Computed values

According to r²SCAN, Ba2MgF6 (I4/mmm) has a formation energy from the elements of -4.07 eV/atom.